Computed values

According to r²SCAN, silicon dangling bond with two Si neighbors and one O neighbor, near the interface between Si(001) and HfSiO₄ (bottom interface Si(001)/HfSiO₄, no. 2, 0.6 Å on the Si side) (remark: one site in one model; one charge is only metastable; a nearby site is lower; a lower state of another sort isn't counted; the same calculation in HSE06 failed its lab check) has a (0/-1) charge transition level above the Si VBM of 0.89 eV.
At the r²SCAN level, an O atom (bonded to 2 In and 2 Zn; 3.44 Å from the defect) at an O vacancy holding one H (charge -1; as H on metal; the missing O was bonded to 2 In and 2 Zn; nearest metals In at 1.7 Å, Zn at 1.9 Å, Zn at 2.0 Å, Zn at 2.6 Å and Zn at 3.3 Å) in amorphous In-Ga-Zn oxide (In:Ga:Zn = 1:1:2) (remark: such values missed their lab check; a learned potential made the glass; it may ionize in a larger cell; metals trap two of the electrons, and in HSE06 such forms are almost never as stable as charge +1; includes a lasting rearrangement of the glass) shows a ¹⁷O QCC (C_Q) of 2.92 MHz and a η_Q of 0.07.
At the r2SCAN-D4//ωB97X-D3(BJ) level, gaseous SiPhCl3 (name: trichloro(phenyl)silane) (remark: not checked against measurements) shows a VIE of 9.38 eV, an adiabatic ionization energy (AIE) of 9.12 eV, an adiabatic electron affinity of 0.56 eV and an E(neutral) − E(anion) at the anion's equilibrium geometry of 2.58 eV.
According to r2SCAN+rVV10, Bi/1H-MoS₂ free-standing monolayer with two adjacent top-face S monovacancies (one Bi atom) (adsorption minimum, atom coming from beneath the sheet) has a net atomic charge of Bi from Bader analysis of 0.51 e, a Hirshfeld magnetic moment of Bi of 1.72 μB, a total spin magnetic moment of 1 μB and a minimum Bi–S distance of 2.57 Å.
According to LAK on r2SCAN geometries, an O atom (bonded to 2 In and 2 Zn; to 2 In and 1 Zn without the defect; 3.38 Å from the defect) at an O vacancy (charge +2; the missing O was bonded to 1 In, 1 Ga and 2 Zn; nearest metals Ga at 2.2 Å, In at 2.4 Å, Zn at 2.7 Å, Zn at 2.9 Å and Ga at 3.3 Å) in amorphous InGaZnO₄ generated with a cooling rate of 270 K/ps (remark: such values missed their lab check; a learned potential made the glass) has a ¹⁷O QCC (C_Q) of 3.02 MHz.
At the CCSD(T) with measured sublimation enthalpies and rev-vdW-DF2's formation energy of the solid level, the reaction TiCl4(g) + 7/3 Al(CH3)3(g) + 7/2 H2(g) → TiAl(s) + 4/3 AlCl3(g) + 7 CH4(g) shows a 298 K reaction enthalpy of -4.89 eV.
According to optB88-vdW//rev-vdW-DF2, Me-amd transfer from adsorbed Al(CH₃CH(CH₂)CH₃)2(Me-amd) to the Al/Ni-terminated NiAl(110) surface (leaving adsorbed Al(CH₃CH(CH₂)CH₃)2) (Me-amd: N,N'-dimethylacetamidinate) (remark: the same calculation in rev-vdW-DF2 missed its lab check) has an activation energy from the adsorbed reactant of 0.24 eV and a transition-state energy relative to the gas-phase reactant of -1.41 eV.
According to transition-state theory on rev-vdW-DF2//r2SCAN+rVV10, tris(acetylacetonato)ruthenium adsorbed on β-Si3N4(0001) with 6.0 OH and 6.0 NH per nm² (1.50 nm² cell, gas at 10 Pa) (remark: not checked against measurements; a lower, reacted state exists; the slab has a lower form) has a base-10 logarithm of the equilibrium fractional coverage of the intact adsorbate at 250 °C, without reactions of -9.1.
According to LAK, LaNi2Si [R-3m] (r2SCAN structure) has a v_F (Fermi-surface average) of 5.93 ×10⁵ m/s.
According to r2SCAN + T-matrix and Boltzmann transport, a substitutional yttrium impurity at the silicon site (YSi) in beta-SiC (N_defect = 1e20 cm^-3, charge state -1, free-carrier scattering omitted) (remark: this method missed its lab check on dopants that give free carriers; the defect's scattering is probably a little low; may not be converged in the phonon mesh) has a lattice thermal conductivity at 300 K with defect scattering from force-constant changes only of 247 W m⁻¹ K⁻¹.
According to r2SCAN-D4/SMD//B3LYP-D4, the cleavage of the Ge–O bond by aqueous F⁻ in the Ge(OH)₃-OGe(OH)₃ cluster model of GeO₂ (3 additional explicit H₂O, etchant at 1 mol L⁻¹, associative reaction path) (remark: this method missed its lab check) has a ΔG of the reactant complex vs. separated reactants (25 °C) of -12.2 kJ/mol, a Gibbs free energy of the first transition state (Ge-F bond formation) relative to the separated reactants at 25 °C of 4.2 kJ/mol, a ΔG of the adduct intermediate with respect to the separate reactants at 25 °C of -18.7 kJ/mol, a Gibbs free energy change ΔG on going from the separated reactants to the second TS (Ge–O scission) at 25 °C of 34.4 kJ/mol and a Gibbs free energy change from the separated reactants to the product complex at 25 °C of -11.4 kJ/mol.
According to PBEsol, a substitutional tantalum impurity at the titanium site (TaTi) in Si2 Ti1 [Fddd] (lattice parameters ordered a < b < c) (remark: not checked against measurements) has a formation energy above that of the most favorable Ta site, at the Ti-rich extreme where the formation energy of a native defect falls to zero of 0.00 eV, a formation energy above that of the most favorable Ta site, at the Si-rich extreme where the formation energy of a native defect falls to zero of 0.00 eV and a formation energy relative to the most stable Ta site, at the midpoint of the chemical potential range of 0.00 eV.
According to r2SCAN+rVV10, single Ca atom on freestanding monolayer 1H-WS₂ with one W and three adjacent S atoms removed from the upper face (remark: not checked against measurements; leaving the opening costs more) has a penetration barrier from above, relative to the landing site of 1.20 eV and a penetration barrier from below, relative to the landing site of 1.16 eV.
At the ωB97M-V//ωB97X-D3(BJ) level, the gas-phase reaction InF₂Br⁻ → InFBr + F⁻ (remark: not checked against measurements) shows a dissociation energy D_0 of 3.52 eV.
According to ωB97M-V//ωB97X-D3(BJ), gaseous NiO2 (name: nickel dioxide) (remark: the triplet is spin-contaminated, so the true gap may differ much; a ground state's spin is unsure) has a triplet energy relative to the quintet (without ZPE) of 0.03 eV.
According to rev-vdW-DF2//r2SCAN+rVV10, the reaction Mg-O-H* + Hf(NMe2)4 → Mg-O-Hf(NMe2)3* + HNMe2 (next cycle's ligand exchange; following O-H* + MgCp2 → O-Mg(C5H5)* + CpH and then O-Mg(C5H5)* + H2O → O-Mg(OH)* + CpH; the grafted Mg is bonded to two O and one OH of the surface) on α-cristobalite SiO2(101) with 4.9 single silanols per nm² (1.63 nm² cell) (remark: r2SCAN+rVV10 missed its lab check on barriers; a barrierless path may exist; a lower path may exist; other bonds change too; the reference surface relaxed to a lower form) has an activation energy from the adsorbed state of 0.56 eV.
According to r²SCAN, a substitutional antimony impurity at the scandium site (SbSc) in ordered Sc₀.₁₂₅Al₀.₈₇₅N [Cm] (alloy with an ordered atomic arrangement) (remark: this charge state isn't settled) has a shortest Sb–N separation, defect charge -2 of 2.12 Å and a magnitude of the Sb displacement from its lattice site for defect charge -2 of 0.44 Å.
According to transition-state theory on rev-vdW-DF2//r2SCAN+rVV10, the reaction Ru(tmm)(CO)3 → C7H5O3Ru* + H* (by C-H scission; Ru(tmm)(CO)3 = tricarbonyl(trimethylenemethane)ruthenium) at a full inhibitor layer of trimethoxy(propyl)silane (bound by Si(nPr)(OMe)3 → SiC5H13O2* + CH2O* + ½ H2; 2.0 per nm²) on bare W(110) (1.48 nm² cell, gas at 10 Pa) (remark: not checked against measurements; an unconfirmed saddle; assumes that the H is carried off; the inhibitors move aside, over an unknown barrier; with estimated vibrations) has a log10 of the net rate per site in s⁻¹ at 150 °C, for this reaction in the absence of competing ones of -17.2, a log10 of the net rate per site in s⁻¹ at 250 °C, for this reaction in the absence of competing ones of -14.6 and a log10 of the net rate per site in s⁻¹ at 350 °C, for this reaction in the absence of competing ones of -12.8.
According to r2SCAN-D4/SMD//B3LYP-D4, the Si–H bond-breaking reaction of Si(OH)F₂-H with water in the aqueous phase (pure water, 3 explicit water molecules added, via the associative pathway) (remark: this method missed its lab check) has a ΔG of the reactant complex vs. separated reactants (25 °C) of 9.2 kJ/mol, a Gibbs free energy of the first transition state (Si-O bond formation) relative to the separated reactants at 25 °C of 21.0 kJ/mol, a ΔG of the adduct intermediate with respect to the separate reactants at 25 °C of 15.7 kJ/mol, a G_TS2 − ΣG(isolated reactants) at 25 °C (cleavage of the Si–H bond accompanied by 3 H transfers) of 52.9 kJ/mol and a Gibbs free energy change from the separated reactants to the product complex at 25 °C of -88.9 kJ/mol.
According to ωB97M(2)//PBE0-D3(BJ), the gas-phase reaction Si(NMe2)3(NiPr2) → SiH(NMe2)3 + iPrN=CMe2 (remark: not checked against measurements) has a ΔH_rxn at 298 K of 120.6 kJ/mol.
At the optB88-vdW//r2SCAN+rVV10 level, the reaction Mo(C6H6)* + H2 → Mo(H2)* + C6H6 (with the co-reactant's H-H bond parted) on amorphous Al₂O₃ surface with 7.2 OH groups per nm² after chemisorption of Mo(C₆H₆)₂ as Mo(C₆H₆)* with elimination of C₆H₆ (supercell area of 1.11 nm²) (remark: not checked against measurements; one patch of a glass that a learned potential made; the precursor's own reaction is doubtful; the slab has a lower form) shows an overall reaction energy, separated reactants to separated products of 1.48 eV.
According to r2SCAN with semicore states, an In atom (bonded to 6 O at 2.11 to 2.32 Å) in non-crystalline In–Ga–Zn oxide with [In]:[Ga]:[Zn] = 5:1:3 (pristine, quenched model 3) (remark: such values missed their lab check, which had only other elements; a learned potential made the glass) has a nuclear quadrupole interaction constant C_Q(¹¹⁵In) of -176 MHz.
According to r2SCAN+rVV10//rev-vdW-DF2, the reaction Ta(N(CH3)2)3(NH2)* → Ta(N(CH3)2)2(NH2)* + N(CH3)2* on N-terminated ε-TaN(10-11) (remark: this method puts whole depositions too far uphill) has a reaction energy with each species adsorbed separately of -0.44 eV.
At the optB88-vdW//rev-vdW-DF2 level, AlCl adsorbed on Al/Ir-terminated IrAl(110) (A = 1.02 nm²) (remark: not checked against measurements) shows an average adsorption energy per adsorbate at a coverage of 7.8 nm⁻² (negative if bound) of -2.95 eV and an average adsorption energy per adsorbate at a coverage of 8.8 nm⁻² (negative if bound) of -2.83 eV.